Calculated properties

(001) face of bare monoclinic ZrO2, ordered monolayer of the phosphonic acid C4H11O3P (R-PO(OH)2 → RPO3H* + H*, R = butyl, H* on a surface anion), Γ = 3.73 molecules nm⁻², 1/cell by rev-vdW-DF2 → total number of gauche linkages in the tails 0 per cell, average number of bonds to the surface 3 per molecule, average distance from the adsorbate's O to the surface Zr atoms it is bonded to 2.27 Å
bare NiAl(110), ordered monolayer of the phosphonic acid C18H39O3P (R-PO(OH)2 → RPO3H* + ½ H2, R = octadecyl), 4.33 molecules per nm², 1 per cell by rev-vdW-DF2 → total number of gauche linkages in the tails 0 per cell, average number of bonds to the surface 2 per molecule, average distance from the adsorbate's O to the surface Al atoms it is bonded to 1.90 Å
pristine AlN(10-10), ordered monolayer of the carboxylic acid C9H18O2 (R-COOH → RCOO* + H*, R = octyl, H* on a surface anion), Γ = 3.24 molecules nm⁻², 1/cell by rev-vdW-DF2 → total number of gauche linkages in the tails 0 per cell, average number of bonds to the surface 2 per molecule, average distance from the adsorbate's O to the surface Al atoms it is bonded to 1.88 Å
(0001) face of bare rhenium, ordered monolayer of the amine C12H27N (R-NH2 → RNH2*, R = dodecyl), Γ = 5.08 molecules nm⁻², 1/cell by rev-vdW-DF2 → total number of gauche linkages in the tails 0 per cell, average number of bonds to the surface 1 per molecule, N(molecule)–Re(surface) bond length 2.32 Å
(111) face of bare silver, ordered monolayer of the amine C12H27N (R-NH2 → RNH2*, R = dodecyl), Γ = 5.56 molecules nm⁻², 2/cell by rev-vdW-DF2 (remark: not every molecule is bonded to the surface) → total number of gauche linkages in the tails 0 per cell, average number of bonds to the surface 0.5 per molecule, N(molecule)–Ag(surface) bond length 2.40 Å
(111) face of bare rhodium, ordered monolayer of the phosphonic acid C11H26NO3P (R-PO(OH)2 → RPO3H* + ½ H2, R = 11-aminoundecyl), Γ = 3.22 molecules nm⁻², 1/cell by rev-vdW-DF2 → total number of gauche linkages in the tails 0 per cell, average number of bonds to the surface 2 per molecule, average distance from the adsorbate's O to the surface Rh atoms it is bonded to 2.12 Å
hydroxylated rutile SnO2(110), with 4.7 terminal OH and 4.7 bridging OH per nm², ordered monolayer of the aminosilane C12H29NSi (O-H* + R-SiMe2(NMe2) → O-SiMe2R* + HNMe2, R = octyl), Γ = 3.11 molecules nm⁻², 2/cell by rev-vdW-DF2 (remark: sensitive to the slab's thickness) → total number of gauche linkages in the tails 0 per cell, average number of bonds to the surface 1 per molecule, average distance from the adsorbate's Si to the surface O atoms it is bonded to 1.73 Å
bare tetragonal SrTiO3(001), TiO2-ended, ordered monolayer of the sulfonic acid C8H18O3S (R-SO3H → RSO3* + H*, R = octyl, H* on a surface anion), 2.2 molecules per nm², 2 per cell by rev-vdW-DF2 → total number of gauche linkages in the tails 1 per cell, average number of bonds to the surface 2 per molecule, average distance from the adsorbate's O to the surface Ti atoms it is bonded to 2.07 Å
bare rutile TiO2(110), ordered monolayer of the alcohol C10H5F17O (R-OH → RO* + H*, R = 1H,1H,2H,2H-perfluorodecyl, H* on a surface anion), 2.09 molecules per nm², 2 per cell by rev-vdW-DF2 (remark: sensitive to the slab's thickness) → total number of gauche linkages in the tails 0 per cell, average number of bonds to the surface 1 per molecule, average distance from the adsorbate's O to the surface Ti atoms it is bonded to 1.80 Å
hydroxylated α-Al2O3(1-102) (terminal OH: 4.1 per nm², bridging OH: 4.1 per nm²), ordered monolayer of the aminosilane C14H16F17NSi (O-H* + R-SiMe2(NMe2) → O-SiMe2R* + HNMe2, R = 1H,1H,2H,2H-perfluorodecyl), Γ = 2.74 molecules nm⁻², 2/cell by rev-vdW-DF2 → total number of gauche linkages in the tails 0 per cell, average number of bonds to the surface 1 per molecule, average distance from the adsorbate's Si to the surface O atoms it is bonded to 1.65 Å
bare Ru(0001), ordered monolayer of the carboxylic acid C12H22O2 (R-COOH → RCOO* + ½ H2, R = undec-10-enyl), 5.29 molecules per nm², 1 per cell by rev-vdW-DF2 → total number of gauche linkages in the tails 0 per cell, average number of bonds to the surface 2 per molecule, average distance from the adsorbate's O to the surface Ru atoms it is bonded to 2.10 Å
bare WC(0001), ending in W, ordered monolayer of the amine C4H11N (R-NH2 → RNH2*, R = butyl), Γ = 4.55 molecules nm⁻², 1/cell by rev-vdW-DF2 → total number of gauche linkages in the tails 0 per cell, average number of bonds to the surface 1 per molecule, N(molecule)–W(surface) bond length 2.33 Å
(111) face of bare nickel, ordered monolayer of the alkyne C14H26 (R-C≡CH → RCC* + ½ H2, R = dodecyl), Γ = 4.81 molecules nm⁻², 1/cell by rev-vdW-DF2 → total number of gauche linkages in the tails 0 per cell, average number of bonds to the surface 6 per molecule, average distance from the adsorbate's C to the surface Ni atoms it is bonded to 1.98 Å
bare CoSi2(111), ending in a Si-Co-Si trilayer, ordered monolayer of the carboxylic acid C5H10O2 (R-COOH → RCOO* + ½ H2, R = butyl), 5.47 molecules per nm², 2 per cell by rev-vdW-DF2 (remark: includes a rearrangement of the surface) → total number of gauche linkages in the tails 0 per cell, average number of bonds to the surface 2 per molecule, average distance from the adsorbate's O to the surface Si atoms it is bonded to 1.83 Å, O(molecule)–Co(surface) bond length 2.02 Å
pristine (110) surface of rutile GeO2, ordered monolayer of the carboxylic acid C11H5F17O2 (R-COOH → RCOO* + H*, R = 1H,1H,2H,2H-perfluorodecyl, H* on a surface anion), Γ = 2.8 molecules nm⁻², 1/cell by rev-vdW-DF2 (remark: sensitive to the slab's thickness) → total number of gauche linkages in the tails 0 per cell, average number of bonds to the surface 2 per molecule, average distance from the adsorbate's O to the surface Ge atoms it is bonded to 2.01 Å
(100) face of bare copper, ordered monolayer of the carboxylic acid C13H23F3O2 (R-COOH → RCOO* + ½ H2, R = 12,12,12-trifluorododecyl), Γ = 4.51 molecules nm⁻², 2/cell by rev-vdW-DF2 → total number of gauche linkages in the tails 0 per cell, average number of bonds to the surface 2.5 per molecule, average distance from the adsorbate's O to the surface Cu atoms it is bonded to 2.04 Å